Calculated properties

Within DFT-r2SCAN, the silver lithium tantalum sulfide AgLiTa2S6 (space group Cmmm) is found to have a DOS within ~0.2 eV of E_F of 0.166 states/eV per atom.